DFT results

InGaZnO4 with an amorphous structure, Ga atom (neighbours O at 1.84, 1.88, 2.01 and 2.02 Å; H at 1.67 Å; nearest metal Zn at 3.11 Å; 1.67 Å from the defect) at an O vacancy holding one H (charge -1; as H on metal; the missing O was bonded to 1 In, 1 Ga and 2 Zn; nearest metals Ga at 1.7 Å, Zn at 2.0 Å, Zn at 2.4 Å, In at 3.1 Å and Ga at 3.2 Å) | DFT (r2SCAN) (remark: not checked against measurements; a learned potential made the glass; it may ionize in a larger cell; metals trap two of the electrons, and in HSE06 such forms are almost never as stable as charge +1; without the cell's charged background, about 0.2 eV higher per unit of positive charge; with the core hole its sign may differ) | initial-state Ga 1s core-level shift (CLS) from the mean Ga binding energy in the defect-free film: -0.20 eV | defect-induced initial-state shift in the Ga 1s binding energy of the same atom: -0.09 eV